When a (010)-oriented surface of K2BF6 in Cm (10.4 Å thick film) is calculated with PBEsol, the surface energy is 0.11 J/m2.

We ran r²SCAN+SOC on a (110)-oriented surface of TaVW4 in P4/mmm (4.4 Å thick film) (remark: doubtful: it includes the strain energy of another functional's geometry) and found that its surface energy is 3.30 J/m2.

We ran MACE-MPA-0 (machine-learned potential) on a (110)-oriented surface of CrMn2C in Cmcm (10.1 Å thick film) and found that its surface energy is 3.11 J/m2.

We ran PBEsol on a (11-20)-oriented surface of AgIn3 in P-6m2 (9.7 Å thick film) (remark: doubtful: the cells may differ in a second way, such as a distortion that only some of them made, so their differences needn't come from the stated change) and found that its surface energy is 0.40 J/m2.

When a (100)-oriented surface of NbW2Mo4 in I4mm (6.3 Å thick film) is calculated with PBEsol (remark: doubtful: the cells may differ in a second way, such as a distortion that only some of them made, so their differences needn't come from the stated change), the surface energy is 3.76 J/m2.

When a (001)-oriented surface of Ba2AgO4 in I4/mmm (19.3 Å thick film) is calculated with PBEsol, the surface energy is 0.50 J/m2.

When a (110)-oriented surface of TaWMo in I4mm (13.5 Å thick film) is calculated with PET-OMAD-S (machine-learned potential), the surface energy is 3.12 J/m2.

When a (100)-oriented surface of PtNi8 in I4/mmm (15.0 Å thick film) is calculated with PET-OMat-S (machine-learned potential), the surface energy is 2.26 J/m2.

We ran SevenNet-0 (machine-learned potential) on a (001)-oriented surface of BaCrS2 in P4/nmm (9.0 Å thick film) and found that its surface energy is 0.22 J/m2.

When a (100)-oriented surface of SrAl2Te4 in P4/nbm (12.3 Å thick film) is calculated with r²SCAN+rVV10 (remark: doubtful: it includes the strain energy of another functional's geometry), the surface energy is 0.31 J/m2.

When a (11-20)-oriented surface of LaAuAs in P6_3/mmc (4.4 Å thick film) is calculated with HSE06 (remark: doubtful: it includes the strain energy of another functional's geometry), the surface energy is 0.87 J/m2.

When a (11-20)-oriented surface of AuIn2Sn2Sb in R-3m (10.8 Å thick film) is calculated with HSE06 (remark: doubtful: it includes the strain energy of another functional's geometry), the surface energy is 0.30 J/m2.